Simulation summary

Task: estimate the r²SCAN result for the Cu_Si substitutional defect at the Σ11 (113) symmetric [1-10]-tilt grain boundary in fluorite CoSi2 (solute on the Si site 1.4 Å away from the interface plane, boundary area of 0.94 nm² per solute atom) (remark: not checked against measurements).
Answer: ΔE_seg from a substitutional site in bulk CoSi2 (negative = attractive) -0.94 eV

Task: estimate the r²SCAN result for arsenic substituted for silicon at the coincidence interface between silicon-terminated CoSi2(111) and ruthenium (0001) (substituting on the most open Si site, one solute atom per 0.86 nm², matched at 7:13 surface cells, rotated by 5.2°, Ru strained by 2% and 2%) (remark: not checked against measurements; an idealized interface, with no sites tried inside the Ru).
Answer: ΔE_seg from a substitutional site in bulk CoSi2 (negative = attractive) -0.01 eV

Task: estimate the r²SCAN result for Si substituting for Co at the coincidence interface of Si-terminated CoSi2(111) with N-terminated WC-type TaN(0001) (1 antisite/0.86 nm², 7:12 surface-cell match, twist angle 10.9°, strain in TaN of -2.2% and -2.2%) (remark: not checked against measurements; an idealized interface, with no sites tried inside the TaN; a lower structure may exist; the clean interface may be only metastable).
Answer: ΔE_seg for the lowest-energy segregation site, bulk CoSi2 substitutional reference (negative = attractive) -1.04 eV

Task: estimate the r²SCAN result for W substituting for Si at the coincidence interface of Si-terminated CoSi2(111) with β-Si3N4(0001) (substituting on the most open Si site, one solute atom per 0.49 nm², matched at 4:1 surface cells, rotated by 0°, Si3N4 strained by -1.2% and -1.2%) (remark: not checked against measurements; an idealized interface, with no sites tried inside the Si3N4).
Answer: ΔE_seg from a substitutional site in bulk CoSi2 (negative = attractive) -0.13 eV

Q: What does GGA-PBEsol give for Al incorporated on the Si sublattice at the CoSi2/3C-SiC coincidence interface (both crystals (111)-oriented and Si-terminated) (1 solute per 1.10 nm², 9:13 surface unit cell match, twist angle 13.9°, SiC strain 1.5% and 1.5%) (remark: not checked against measurements; an idealized interface, with no sites tried inside the SiC)?
A: The ΔE_seg for the lowest-energy segregation site, bulk CoSi2 substitutional reference (negative = attractive) is -0.31 eV.

Task: estimate the r2SCAN+rVV10 result for As substituting for Si at the coincidence interface of Si-terminated CoSi2(111) with two sheets of graphene (substituting on the most open Si site, one solute atom per 1.10 nm², matched at 3:7 surface cells, rotated by 10.9°, graphene strained by 0.1% and 0.1%) (remark: not checked against measurements; an idealized interface, with no sites tried inside the graphene).
Answer: ΔE_seg from a substitutional site in bulk CoSi2 (negative = attractive) -1.37 eV